Compound  Symmetry  Method  Calculated lowest direct bandgap [eV]  Calculated band gap including spin-orbit coupling [eV]  Mass per unit volume [g/cm3]  Formation energy ΔEcp relative to the most competing phases [meV atom⁻¹]
BiBAsO3(BO3)  R3  HSE06  5.05  4.77  4.82  122